Simulation summary

decomposition of adsorbed MoO(NH3)Cl3 to adsorbed MoOCl3 and NH3 over the Mo/N-terminated (001) surface of β-Mo2N / harmonic transition-state theory on RPBE//rev-vdW-DF2 (remark: only an estimate, as no saddle converged) / log10 of the forward rate constant in s⁻¹ (200 °C): 6.6 / log10 of the forward rate constant in s⁻¹ (300 °C): 7.9 / log10 of the forward rate constant in s⁻¹ (400 °C): 8.9
gaseous Ga(CF3)2, name: bis(trifluoromethyl)gallium / ωB97X-D3(BJ) / zero-point energy: 0.723 eV